DFT results

Bi2Pd3Ba (C2/m, monoclinic); r2SCAN meta-GGA; NN Pd–Bi separation: 2.78 Å; NN Ba–Bi separation: 3.50 Å; NN Ba–Pd separation: 3.55 Å
Rh4NbHf5 (P4/mmm, tetragonal); r2SCAN meta-GGA; NN Hf–Rh separation: 2.77 Å; NN Hf–Nb separation: 2.92 Å